Simulation summary

| Crystal | Symmetry | Case | Theory | Remark | Result |
|---|---|---|---|---|---|
| polar orthorhombic ZrO₂ | - | Si incorporated on the O sublattice (Si(O)), Wyckoff 4a site, coordinated by 3 Zr and 1 O, mean neighbour distance 2.23 Å | DD-RSH-CAM | - | (2+/4+) defect level above the top of the valence band 4.22 eV; (2+/4+) defect level below the bottom of the conduction band 2.25 eV; (0/2+) defect level above the top of the valence band 4.63 eV; (0/2+) defect level below the bottom of the conduction band 1.84 eV; (2-/0) defect level above the top of the valence band 5.17 eV; (2-/0) defect level below the bottom of the conduction band 1.30 eV |
| amorphous InGaZnO4 of low density (5.53 g/cm³) | - | O atom (neighbours Zn at 1.97 Å (which has 4 O), In at 2.02 Å (5 O), In at 2.11 Å (5 O); H at 1.98 Å; 1.98 Å from the defect) with the most spin in its sphere at interstitial H (charge 0; as H on metal; nearest metals In at 2.1 Å, In at 2.7 Å, In at 2.8 Å, Zn at 3.0 Å and In at 3.4 Å) | DFT-r2SCAN | a learned potential made the glass; this form is never the stable one in HSE06 | local s spin magnetization inside the PAW sphere 0.009 electrons; np↑ − np↓ within the atomic PAW sphere 0.264 electrons |
| bare Si(100) in the p(2×2) buckled-dimer reconstruction | - | Hf atom (bonded to 4 Cl, and to 2 Si of the surface) of intact adsorbed HfCl4, adsorbate coverage of 0.85 per nm² | r²SCAN+rVV10 | at best metastable, as a reacted form is lower | min. Hf-Cl bond distance 2.32 Å; longest Hf-Cl bond distance 2.54 Å; interatomic distance of the Hf-Si bond (adsorbate to substrate) 2.99 Å; height relative to the topmost heavy atom of the surface before adsorption 2.0 Å |
| aqueous conversion of [Ru(C4H4O6)(H2O)4]⁺ (octahedral, doublet, ligand bound by 1 alcohol O and 1 carboxyl O, protonated at alcohol O and carboxyl O) to [Ru(C4H5O6)(OH)(H2O)4]⁺ (octahedral, doublet, ligand bound by 1 carboxyl O, protonated at alcohol O ×2 and carboxyl O) | - | balanced by liquid water; ligand, in any protonation state: L-tartrate | PBE0-D3(BJ)/SMD//B3LYP-D4 with no outer waters | not checked against measurements | standard Gibbs energy difference (products − reactants) at 25 °C 17.1 kJ mol⁻¹ |
| reaction Ir(acac)3* → Ir(acac)2* + acac* on Ir(111) precovered with 1.2 acac per nm² | - | 1.61 nm² cell, acac: acetylacetonate | optB88-vdW//rev-vdW-DF2 | the same calculation in rev-vdW-DF2 missed its lab check on clean surfaces' barriers; the barrier may be far too high, as the path may not begin at the reactant's lowest pose; the clean surface was searched harder than the layer; DFT didn't follow the whole path; the clean surface's value is doubtful | ETS(covered) − ETS(clean), both relative to the gas phase 0.37 eV |
| zinc-blende BP | F-43m | Sb on B's site, charge +2, no free-carrier scattering | HSE06 (partly with r²SCAN force constants) + T-matrix and Boltzmann transport | the same calculation in r2SCAN missed its lab check on dopants that give free carriers; from a small supercell, whose images affect the defect strongly | defect concentration for a 10% reduction in lattice thermal conductivity at room temperature 1e+18 cm^-3; defect concentration for a 50% reduction in lattice thermal conductivity at room temperature 2.5e+19 cm^-3 |
| the aqueous reaction H3PO4 + GeH2(SiH3)2 → P(O)(OH)2(OGeH2SiH3) + SiH4 | - | undissociated molecules at 1 mol/L in pure water, no explicit solvent | LC-ωPBE-D3(BJ)/SMD//B3LYP-D4 | checked against only a few measurements | Gibbs free energy of reaction at 25 °C -10.1 kJ mol⁻¹ |
| wurtzite Al0.67Sc0.33N with La on 8.33% of the cation sites | - | (0001) film at -2% biaxial strain, one quasi-random Al28Sc16La4N48 cell | DFT (LDA) | not checked against measurements | longitudinal wave velocity along the c axis at constant electric displacement 8.22 km/s |
| gas-phase dissociative ionization e⁻ + NiCl2(thf) → NiCl(thf) + Cl⁺ + 2 e⁻ | - | thf: tetrahydrofuran | B2GP-PLYP-D3(BJ)//ωB97X-D3(BJ) | not checked against measurements; the double hybrid and the other functionals disagree | thermochemical threshold Eth(0 K) 15.73 eV |
| amorphous In-Zn oxide (In:Zn = 1:3) | - | O atom (bonded to 1 In and 3 Zn; 3.58 Å from the defect) at an O vacancy holding one H (charge -1; as H on metal; the missing O was bonded to 3 In and 1 Zn; nearest metals In at 1.7 Å, Zn at 2.0 Å, Zn at 2.2 Å, Zn at 2.7 Å and Zn at 3.0 Å) | DFT-r2SCAN | not checked against measurements; a learned potential made the glass; it may ionize in a larger cell; metals trap two of the electrons, and in HSE06 such forms are almost never as stable as charge +1; without the cell's charged background, about 0.2 eV higher per unit of positive charge; with the core hole its sign may differ | O 1s binding energy shift in the initial-state approximation, relative to the O mean in the pristine film -0.12 eV; O 1s binding energy shift without final-state effects, relative to the same atom in the absence of the defect -0.11 eV |
| indium zinc oxide (amorphous, 1 In per 1 Zn) | - | O atom (neighbours Zn at 1.92 Å (which has 4 O), In at 2.18 Å (6 O), In at 2.23 Å (5 O), In at 2.38 Å (3 O); 3.76 Å from the defect) at an O vacancy (charge 0; the missing O was bonded to 2 In and 1 Zn; nearest metals In at 1.7 Å, Zn at 2.0 Å, In at 2.2 Å, In at 3.1 Å and Zn at 3.8 Å) | r²SCAN with a full core hole | such values missed their lab check; a learned potential made the glass | chemical shift of the O K absorption edge onset vs. the same atom with the defect absent -0.18 eV; O K-edge XAS centroid shift vs. the same atom in the defect-free structure -0.05 eV |
| P2 adsorbed on Si-terminated tetragonal MoSi2(112) | - | - | rev-vdW-DF2 | this method missed its lab check; the surface itself rearranges | formation energy relative to PH₃(g) and H₂(g) -2.03 eV |
| α-cristobalite SiO₂(101) surface with 4.9 single silanol groups per nm² | - | O atom (in C12H15HfO; bonded to H and Hf; accepting 2 H bonds from O) of the adsorbed product of the step O-Hf(MeCp)2(OMe)* + H2O + H2O → O-Hf(MeCp)2(OH)* + MeOH + H2O (earlier: Hf(MeCp)2Me(OMe) binds at O-H and loses Me as CH4), adsorbate coverage of 0.61 per nm² | PBEsol ΔSCF on r²SCAN+rVV10 geometries | its lab check passed, but had no case like this; the product may have lower forms | O 1s XPS binding energy referred to the vacuum level of the surface before adsorption and calibrated to a single measured peak 537.53 eV; binding energy offset of the oxygen 1s photoemission peak from the substrate's own peak -0.41 eV |
| gas-phase protolysis Rh(Me-amd)(CO)2 + HCl → RhCl(CO)2 + HMe-amd | - | HMe-amd: N,N'-dimethylacetamidine, Me-amd: N,N'-dimethylacetamidinate | ωB97X-D3(BJ) | - | d(Rh-N) for the reacting bond of reactant 1 2.07 Å; MBO(Rh–N) for the reacting bond in the first reactant 0.93; q(Rh) (Hirshfeld, reactant 1) 0.22 e; H–Cl interatomic distance for the bond undergoing reaction in the second reactant 1.28 Å; Mayer bond order of the reacting H-Cl bond in the second reactant 0.99 |
| C54 TiSi₂ (131) twin boundary with interstitial hydrogen | - | 1.37 solute atoms nm⁻², cell setting with a shortest and c longest | RPBE | not checked against measurements | segregation energy from the same sort of site in bulk TiSi₂ (negative if bound) at the most stable site -0.27 eV |
| N on O's site in a stack of amorphous HfO2 between Ru(0001) electrodes | - | 1.4 Å from the electrode's outer plane at interface 1, at a site bonded to 3 Hf + 1 Ru, 10.5×10¹³ per cm² | LAK | one site in one model; the defect moves or rebonds away from this site; includes a wider rearrangement of the stack; far spins add noise; not checked against measurements | defect formation energy for electrons exchanged with the electrode Fermi level, with respect to N₂ and O₂ molecules 3.00 eV |
| CaAuSn | Imm2, orthorhombic | r2SCAN-optimized geometry with lattice parameters a < b < c | r²SCAN+SOC + Boltzmann transport with a constant mean free path | the same calculation in r2SCAN missed its lab check; a component's sign depends on the scattering that is assumed; so anisotropic that a polycrystal's value can lie far from the mean | ordinary Hall coefficient R0 at 295 K in a weak field parallel to a (negative for electron-like carriers) -5.56 ×10⁻¹⁰ m³/C; ordinary Hall coefficient R0 at 295 K in a weak field parallel to b (negative for electron-like carriers) 17.1 ×10⁻¹⁰ m³/C; ordinary part of the weak-field Hall coefficient at 295 K for H//c (RH < 0 if electron-like) -9.39 ×10⁻¹⁰ m³/C; orientationally averaged weak-field ordinary Hall coefficient at 295 K 0.729 ×10⁻¹⁰ m³/C |
| sapphire (Al₂O₃) | - | Ge incorporated on the Al sublattice paired with H in an interstitial position (Ge(Al)–Hᵢ), most stable configuration of each charge state | DFT-HSE06 | not checked against measurements | formation energy relative to the unstrained crystal at -1.5% hydrostatic volume strain, charge -2, Fermi energy at the valence band edge 450 meV; formation energy relative to the unstrained crystal at +1.5% hydrostatic volume strain, charge -2, Fermi energy at the valence band edge -444 meV; formation energy at -2% (001) biaxial strain relative to the unstrained crystal, charge state -2, Fermi level at the valence band maximum 929 meV; formation energy at +2% (001) biaxial strain relative to the unstrained crystal, charge state -2, Fermi level at the valence band maximum -1366 meV; formation energy relative to the unstrained crystal at -1% strain under [100] uniaxial stress, charge -2, Fermi energy at the valence band edge 157 meV; formation energy relative to the unstrained crystal at +1% strain under [100] uniaxial stress, charge -2, Fermi energy at the valence band edge -246 meV |
| WOBr* dissociation to WO* + Br* at the (110) surface of tungsten | - | - | r²SCAN+rVV10//rev-vdW-DF2 | this method puts whole depositions too far uphill | reaction energy at infinite separation of the adsorbed species 0.47 eV |
| reaction RuCp2* → Ru(Cp)* + (Cp)* on Ru(0001) precovered with 10.1 O per nm² | - | A = 1.59 nm² | harmonic transition-state theory on RPBE//rev-vdW-DF2 | includes a transfer of charge that depends on the cell, and is probably overstated; DFT didn't follow the whole path; may be too fast, as any rise to the separated fragments isn't counted | log10 of the forward rate constant in s⁻¹ at 200 °C -17.2; log10 of the forward rate constant in s⁻¹ at 300 °C -11.9; log10 of the forward rate constant in s⁻¹ at 400 °C -8.2 |
| amorphous indium gallium zinc oxide with an atomic ratio of In:Ga:Zn = 3:1:2 | - | In atom (bonded to 5 O and 1 H; to 6 O without the defect; 2.32 Å from the defect) at an O vacancy holding two H (charge +2; as one H on metal and a hydroxyl; the missing O was bonded to 4 In; nearest metals In at 2.0 Å, In at 2.2 Å, In at 2.3 Å, In at 2.5 Å and Ga at 3.5 Å) | HSE06 on r²SCAN geometries | such values missed their lab check, which had only other elements; a learned potential made the glass; includes a lasting rearrangement of the glass | C_Q (e²qQ/h) of ¹¹⁵In -131 MHz |
| amorphous indium gallium zinc oxide with an atomic ratio of In:Ga:Zn = 4:2:3 | - | O atom (bonded to 3 In and 1 Zn; 3.70 Å from the defect) at an O vacancy holding one H (charge -1; as H on metal; the missing O was bonded to 1 In, 1 Ga and 1 Zn; nearest metals Zn at 1.8 Å, In at 1.8 Å, In at 2.8 Å, In at 2.9 Å and Ga at 3.1 Å) | DFT-r2SCAN | not checked against measurements; a learned potential made the glass; metals trap two of the electrons, and in HSE06 such forms are almost never as stable as charge +1; without the cell's charged background, about 0.2 eV higher per unit of positive charge; with the core hole its sign may differ | O 1s binding energy shift in the initial-state approximation, relative to the O mean in the pristine film -0.27 eV; O 1s binding energy shift without final-state effects, relative to the same atom in the absence of the defect -0.21 eV |
| the intermediate in the aqueous cleavage of the Si-O bond of Si(OSiH3)(OH)F-OSiH3 (a cluster model of SiO2) by HF2⁻ | - | 3 further explicit waters, etchant at 1 mol/L, associative path; at this point: adduct | ωB97M-V/SMD//B3LYP-D4 | - | Si-O WBO (bond to leaving group) 0.64; partial charge on the central Si from IAO population analysis 1.94 e; IAO partial charge of the leaving oxygen atom -1.01 e |
| gas-phase dissociation GeEt4 → GeEt3 + C2H5 | - | - | PBE0-D3(BJ)//ωB97X-D3(BJ) | not checked against measurements | bond dissociation energy at 0 K 3.14 eV |